Simulation summary

When SiHI2(a) → SiHI(a) + I(a) on the Si-terminated (111) face of CoSi2 is calculated with r2SCAN+rVV10//rev-vdW-DF2 (remark: not checked against measurements), the reaction energy (each species adsorbed separately) is -0.64 eV.

We ran ωB97M-V/SMD//B3LYP-D4 with no outer waters on the aqueous conversion of [Ni(C8H4O4)(H2O)5] (octahedral, triplet, ligand bound by 1 carboxyl O) to [Ni(C8H4O4)(H2O)4] (octahedral, triplet, ligand bound by 2 carboxyl O) (balanced by liquid water; ligand, in any protonation state: phthalate) (remark: not checked against measurements) and found that its standard Gibbs energy change at 25 °C is 3.1 kJ/mol.

We ran LC-ωPBE-D3(BJ)/SMD//B3LYP-D4 on the aqueous cleavage of the Si-Si bond of Si(SiH3)(OH)2-SiH3 (a cluster model of silicon) by water (helped by ethylenediamine) (3 further explicit waters, etchant at 1 mol/L, associative path) (remark: this method missed its lab check; the change with temperature is unreliable) and found that its log10 of the Eyring rate per bond in s⁻¹ (80 °C, 1 mol/L of etchant) is 3.1.

When the reaction between surface-bound Ta(CH3O)2(NH) and one hydrogen adatom to give Ta(CH3O)(NH) and CH3OH, both adsorbed, on the N-terminated (10-11) face of epsilon-phase TaN is calculated with optB88-vdW//rev-vdW-DF2 (remark: this method puts whole depositions too far uphill), the reaction energy (each species adsorbed separately) is 2.02 eV.

When decomposition of adsorbed Al(CH2CHCH2)(CH3) to adsorbed Al(CH3) and adsorbed CH2CHCH2 on Al/Rh-terminated RhAl(110) is calculated with optB88-vdW//rev-vdW-DF2 (remark: the same calculation in rev-vdW-DF2 missed its lab check), the activation barrier from the adsorbed reactant is 0.11 eV.

When the aqueous cleavage of the In-O bond of In(OH)2(H2O)-OIn(OH)2(H2O) (a cluster model of In2O3) by HF2⁻ with NH4⁺ (3 further explicit waters, etchant at 1 mol/L, its parts already together, an alternative to the lowest path found, a path on which the metal first binds the new group) is calculated with ωB97M-V/C-PCM//B3LYP-D4 (remark: this method missed its lab check; the metal has fewer neighbors than in many solids, so may react far more easily than its film; the metal may hold too few waters; ωB97M-V's barriers on metals are below measured ones; forms with a further bridge, which can be much lower, were left out), the Gibbs energy barrier at 25 °C (largest rise from the reactants or any minimum reached first) is 63.2 kJ/mol.

We ran r2SCAN on r2SCAN+rVV10 geometries on an F atom (bonded to C, and to Al of the surface) of intact adsorbed octafluorocyclobutane on bare α-Al2O3(0001) (coverage 0.73 per nm²) and found that its Bader charge of F (ground state) is -0.69 e.

When the product adduct in the gas-phase ligand-exchange reaction of TiCl4 with Zn(C2H5)2 to give Ti(C2H5)Cl3 and Zn(C2H5)Cl (spin-zero state) is calculated with PBE0-D3(BJ)//ωB97X-D3(BJ) (remark: not checked against measurements), the enthalpy at 298 K relative to the separated reactants is -65.8 kJ/mol.

When the reaction [C6H5O3P]H* + MoCl5 → [C6H5O3P]MoCl4* + HCl at a full inhibitor layer of phenylphosphonic acid (bound by PhPO3H2 + OH* → PC6H6O3* + H2O; 3.4 per nm²) on OH-terminated amorphous SiO2 (4.1 OH nm⁻²) (1.45 nm² supercell, gas pressure 10 Pa) is calculated with transition-state theory on optB88-vdW//r2SCAN+rVV10 (remark: not checked against measurements; from a constrained structure, not a true saddle; one patch of a glass that a learned potential made; the products lie above the transition state; the slab has a lower form; with estimated vibrations), the Arrhenius activation energy of the reaction from the adsorbed state (400 °C) is 0.49 eV, the log10 of the rate constant of the reaction from the adsorbed state in s⁻¹ (400 °C) is 8.5 and the log10 of the reaction probability per collision (400 °C) is -6.2.

When Mo3NiB3 (Cmcm) (r2SCAN-relaxed structure, a < b < c) is calculated with PBEsol, the mean Fermi velocity is 4.12 ×10⁵ m/s.

When the gas-phase dissociation Mo(NtBu)(OH)⁺ → Mo(NtBu) + OH⁺ is calculated with ωB97M-V//ωB97X-D3(BJ) (remark: not checked against measurements; a ground state's spin is unsure), the dissociation energy at 0 K is 11.01 eV.

When layered hexagonal (held flat) Al0.75Sc0.25N with Ga on 16.7% of the cation sites (clamped to the wurtzite phase's (0001) plane at -2% biaxial strain, one quasi-random Al28Sc12Ga8N48 cell) is calculated with r2SCAN (remark: not checked against measurements), the energy relative to the wurtzite film is 488.2 meV per formula unit.

We ran r2SCAN on a Ga atom (bonded to 5 O at 1.84 to 2.11 Å) in amorphous In-Ga-Zn oxide (In:Ga:Zn = 2:2:1) (defect-free, quenched sample 5) (remark: such values missed their lab check; a learned potential made the glass; the sign means little, as η is near 1) and found that its quadrupole coupling C_Q of ⁷¹Ga is 27.4 MHz and its field-gradient asymmetry η is 0.98.

When the reaction [C2H3O2]* + Ru(C6H6)(chd) → [C2H3O2]Ru(C6H6)* + chd (Ru(C6H6)(chd) = (benzene)(1,3-cyclohexadiene)ruthenium) at a full inhibitor layer of acetic acid (bound by AcOH → C2H3O2* + ½ H2; 5.6 per nm²) on clean TiN(100) surface (1.78 nm² supercell, gas pressure 10 Pa) is calculated with transition-state theory on optB88-vdW//r2SCAN+rVV10 (remark: not checked against measurements; a higher saddle may lie on the way; a spectator ligand has slipped on or left its metal; from a constrained structure, not a true saddle; the constraint may raise the top; with estimated vibrations), the log10 of the reverse rate constant in s⁻¹ (250 °C) is 2.4.

When Al(CH3)3 on a clean GaP(110) slab (molecularly adsorbed at 0.80 per nm²) is calculated with r2SCAN+rVV10 (remark: this method missed its lab check; counts from the monomer, though the vapour can be largely dimers), the adsorption energy (negative if bound) is -1.42 eV.

We ran rev-vdW-DF2 on the band of the antisymmetric Hf-O stretch of O bonded to three Hf (mixed with the antisymmetric Hf-O stretch of O bonded to two Hf; one mode per cell) at the reacting site after the step O-H* + O-HfCl3* → (O)2HfCl2* + HCl (earlier: HfCl4 binds at O-H and loses Cl as HCl) on (-111) facet of monoclinic HfO2 hydroxylated to 2.3 terminal and 2.3 bridging OH sites per nm² (simulation cell of 1.3 nm²) (remark: such values missed their lab check in r2SCAN+rVV10; the product may have lower forms; less sure, as it couples to atoms that were held) and found that its harmonic wavenumber is 693 cm-1.

We ran rev-vdW-DF2 on CHC adsorbed on Al/Co-terminated CoAl(110) and found that its shortest bond from adsorbate C to surface Al is 1.90 Å, its shortest bond from adsorbate C to surface Co is 2.00 Å, its C-C bond length within the adsorbate is 1.34 Å and its C-H bond length within the adsorbate is 1.10 Å.

We ran r2SCAN on an O atom (bonded to 3 Zn; 2.94 Å from the defect) at an O vacancy holding one H (charge -1; as H on metal; the missing O was bonded to 1 In, 1 Ga and 1 Zn; nearest metals Ga at 1.8 Å, Zn at 2.1 Å, In at 2.3 Å, Zn at 2.9 Å and Zn at 3.2 Å) in amorphous InGaZnO4 with a low mass density of 5.24 g cm⁻³ (remark: such values missed their lab check; a learned potential made the glass; it may ionize in a larger cell; metals trap two of the electrons, and in HSE06 such forms are almost never as stable as charge +1) and found that its quadrupole coupling C_Q of ¹⁷O is 3.84 MHz and its field-gradient asymmetry η is 0.77.

We ran HSE06 on r2SCAN geometries on a Ga atom (bonded to 4 O at 1.80 to 1.92 Å) in a-InGaZnO (In:Ga:Zn = 4:2:3) (pristine structure from quench run 1) (remark: such values missed their lab check; a learned potential made the glass) and found that its quadrupole coupling C_Q of ⁷¹Ga is 21.0 MHz.

When the gas-phase dissociative ionization e⁻ + GeMe(vinyl) → Ge(vinyl) + CH3⁺ + 2 e⁻ is calculated with ωB97M-V//ωB97X-D3(BJ) (remark: not checked against measurements), the thermochemical threshold energy at 0 K is 12.52 eV.

We ran DD-RSH-CAM on Br on S's site in 2H-WS2 (P63/mmc) (remark: this method missed its lab check) and found that its transition level above valence band (+1/0) is 1.11 eV and its transition level below conduction band (+1/0) is 0.51 eV.

When the reaction O2* → 2 O* on Ru(0001) precovered with 2.0 tmm per nm² (1.02 nm² cell, tmm: trimethylenemethane) is calculated with rev-vdW-DF2 (remark: this method missed its lab check on clean surfaces' barriers; an adsorbed state may be short-lived; it may split as it lands; no saddle, as the path falls straight to the products; the top lies below the separated reactants or products), the energy of the proposed path's top above the adsorbed reactant is -0.06 eV.

We ran ωB97M-V/C-PCM//B3LYP-D4 on the aqueous cleavage of the B-O bond of [B(OH)2F-OSiH3]⁻ (a cluster model of borosilicate glass) by acid hydrolysis with H3O⁺ (dissociative route in 1 M etchant with 3 extra explicit solvent waters) (remark: this method missed its lab check) and found that its Gibbs energy barrier at 25 °C (largest rise from the reactants or any minimum reached first) is 30.0 kJ/mol and its log10 of the Eyring rate per bond in s⁻¹ (25 °C, 1 mol/L of etchant) is 7.5.

We ran r2SCAN with HSE06 band edges on tungsten at the boron position in cubic BAs (chemical potentials referenced to the elemental phases) (remark: not checked against measurements) and found that its formation energy with Fermi level in mid gap is 5.62 eV and its most stable charge with Fermi level in mid gap is 0.00 e.

When Ta,N-codoped polar orthorhombic HfO2 (Pca2₁) with Ta on 6.25% of cation sites and N on 3.12% of anion sites (fully relaxed, single Hf30Ta2O62N2 SQS) is calculated with HSE06 on r2SCAN+rVV10 geometries (remark: not checked against measurements), the calculated band gap (counting any defect levels) is 5.03 eV.

We ran transition-state theory on r2SCAN+rVV10 on the reaction O-[C6H11]* + Ru(EtCp)2 → O-Ru(EtCp)* + [C6H11]EtCp (Ru(EtCp)2 = bis(ethylcyclopentadienyl)ruthenium) at a full inhibitor layer of 3-hexyne (bound by hexyne + H* → C6H11*; 2.7 per nm²) on amorphous TiO2 with 4.1 OH per nm² (1.46 nm² cell, gas at 10 Pa) (remark: not checked against measurements; a higher saddle may lie on the way; an unconfirmed saddle; one patch of a glass that a learned potential made; the separated products may be too high; with estimated vibrations) and found that its log10 of the net rate per site in s⁻¹, ignoring competing reactions (150 °C) is -31.4, its log10 of the net rate per site in s⁻¹, ignoring competing reactions (250 °C) is -25.7 and its log10 of the net rate per site in s⁻¹, ignoring competing reactions (350 °C) is -21.8.

We ran HSE06 on r2SCAN+rVV10 geometries on the (21-30) 180° domain wall in wurtzite ZnO (IDB*-type boundary kinked every 2½ cells, advancing by displacement of its kinks, biaxially strained by +2% in the plane normal to the polar axis) (remark: not checked against measurements; small changes of the gap are unreliable) and found that its calculated band gap (of a single domain, on the supercell's k-mesh) is 2.52 eV, its calculated band gap (with the walls, on the supercell's k-mesh) is 2.52 eV, its valence band edge relative to a single domain's is 0.02 eV and its conduction band edge relative to a single domain's is 0.02 eV.

We ran LDA on Ba-alloyed SrTiO3 perovskite with 3 Ba on the Sr sublattice per 4 formula units (lowest arrangement found, (001) film clamped to the lattice of SrMoO3, space group Pm) (remark: not checked against measurements; for one orientation of the dopants) and found that its calculated band gap is 2.00 eV.

We ran rev-vdW-DF2 on CH3 adsorbed on the Si-terminated Mo5Si3(110) surface and found that its shortest bond from adsorbate C to surface Mo is 2.24 Å, its shortest bond from adsorbate H to surface Mo is 2.05 Å and its longest C-H bond length within the adsorbate is 1.14 Å.

We ran PBE0-D3(BJ) on the gas-phase reaction SiMe(OH)3 → SiMe(OH)2 + OH and found that its Si-O distance to the leaving ligand in the reactant is 1.648 Å, its total Wiberg-Mayer bond order to the leaving ligand is 0.77, its relaxed force constant of the bond that breaks is 455 N/m, its Bader charge on the leaving ligand in the reactant is -0.83 e and its electronic dissociation energy to unrelaxed fragments is 557 kJ/mol.

We ran ωB97X-D3(BJ) on gaseous Ru(dmpd)2⁺ (doublet, cation of: bis(2,4-dimethylpentadienyl)ruthenium) and found that its shortest Ru-C distance (center to ligand) is 2.192 Å, its longest Ru-C distance (center to ligand) is 2.256 Å and its dmpd-Ru-dmpd angle is 166 degrees.

When B on C's site in 4H-SiC (P63mc) (4H polytype, charge 0, spin 1/2, on the quasi-cubic site of C, about C1 symmetry, nucleus: C with 4 Si at 1.89 to 1.91 Å, 3.06 Å from the atom with the most spin, mean of 2 alike) is calculated with r2SCAN on HSE06 geometries (remark: in a test radical the isotropic part was over 25% off the all-electron value), the isotropic ¹³C hyperfine coupling a is 23.2 MHz and the axial ¹³C hyperfine coupling b (A∥ = a + 2b) is 10.7 MHz.